{"formula": "MgBe2Zn2S5", "sg": "R3m, rhombohedral", "case": "R3m-ordered, unlike-pair fraction 30%", "xc": "PBEsol", "energy relative to the R3m order with 20% unlike pairs [meV/atom]": -1.659}